Simulation summary

We ran transition-state theory on r²SCAN+rVV10 on tricarbonyl(trimethylenemethane)ruthenium adsorbed on a full inhibitor layer of trimethoxy(propyl)silane (bound by Si(nPr)(OMe)3 + H* → SiC5H13O2* + CH4O; 1.6 per nm²), less one molecule per cell, on a-Ta2O5 with a surface OH coverage of 4.7 per nm² (10 Pa gas pressure, 1.27 nm² cell) (remark: not checked against measurements; one patch of a glass that a learned potential made; the slab has a lower form; with estimated vibrations) and found that its log10 θeq of the intact molecule at 250 °C, neglecting reactions is -7.6.